Computed values

H at the Σ11 (113)[1-10] symmetric tilt grain boundary of fcc Cu, area per solute atom of 0.85 nm² | r²SCAN (remark: not checked against measurements) | E_seg^FS (interstitial site in bulk Cu → most stable site on either fracture surface, negative = bound): -0.78 eV